Simulation summary

With r²SCAN+rVV10 on r²SCAN geometries, we obtain for one impact of a neutral 15 eV Ar atom on bare Si(100), with buckled dimers (p(2×2)) (incident along the normal, on a line that passes 1.79 Å from Si at the top and 0.84 Å from Si 1.4 Å below the top, slab at 0 K) (remark: not checked against measurements; one trajectory, not a mean; too near zero to tell its sign) a residual energy change ΔE (relaxed slab and departed species at rest minus unperturbed slab and free projectile) of 0.22 eV.